First-principles data

(010) Sn2CaRb2Se4 surface (C2/m), film thickness 4.2 Å | HSE12 | computed minimum vertical band gap 2.026 eV
γ-Fe, substitutional Co dopant, x_Co = 3.7% | WC | density of states within about 0.4 eV of the Fermi energy 1.377 states/eV per atom | spin polarization around the Fermi energy -41.34 % | total spin magnetic moment of the cell 68.6 μ_B | maximum atom-resolved spin moment 2.624 μ_B
Y6MnSn2 (P-62m), (10-10) surface, 7.0 Å film | hybrid DFT (HSE06) | total magnetic moment per atom 0.03 Bohr magnetons per atom
(11-20) ordered In0.5Ga0.5P0.5Sb0.5 surface (P3m1), film thickness 4.2 Å | DFT (r2SCAN) | computed band gap 1.61 eV
Pt2B (P63/mmc), Cd-on-Pt substitution, on 1 of 16 sublattice sites | DFT (r2SCAN) | energy of substitution -0.08 eV
Co11Cu3 (P-6m2), Au substituting for Co (site 1 of 6), 3.03% Au | DFT (PBEsol) | density of states within about 0.4 eV of the Fermi energy 0.925 states/eV per atom | spin polarization around the Fermi energy -51.78 % | total spin magnetic moment of the cell 50.22 μ_B | maximum atom-resolved spin moment 1.666 μ_B
Ru3MoSi2 (P4/mmm), Pt-on-Ru substitution (13-fold site), on 1 of 12 sublattice sites | DFT (r2SCAN) | density of states within about 0.4 eV of the Fermi energy 0.345 states/eV per atom
Sn3Pt2 (R-3c) | DFT (LDA) (remark: doubtful: it includes the strain energy of another functional's geometry) | ΔH_f -0.38 eV per atom
2H beta-GaSe, Li-on-Ga substitution, on 1 of 16 sublattice sites | HSE06+D3(BJ) (remark: doubtful: it includes the strain energy of another functional's geometry) | energy of substitution 1.05 eV
(11-20) Mg5SrP4 surface (P-3m1), film thickness 4.2 Å | DFT (PBEsol) | E_vac − E_VBM 4.38 eV
Ta2MoRh9 (P4/mmm), neutral Rh vacancy (site 4 of 4), 48-atom cell, from the pure elements | BEEF-vdW (remark: doubtful: it includes the strain energy of another functional's geometry) | formation energy 2.42 eV
CoFeTe4 (P2/m) | hybrid DFT (HSE06) | total magnetic moment per atom 0.33 Bohr magnetons per atom
RhSi2 (Cmce), neutral interstitial Si, periodic cell with 48 atoms | SOGGA | density of states within about 0.4 eV of the Fermi energy 0.276 states/eV per atom
TaW3S7Te (P3m1), Br substituting for S (site 4 of 7), 1 in 28 | HSE06+D3(BJ) | density of states within about 0.4 eV of the Fermi energy 0.207 states/eV per atom
InSe3 (P1), 2D form, 1-layer-thick film | rVV10 | ΔH_f -0.14 eV per atom
BiInO4 (P2/c) | DFT (r2SCAN) | a 4.947 Å | unit cell dimension b 5.875 Å | unit-cell parameter c 5.394 Å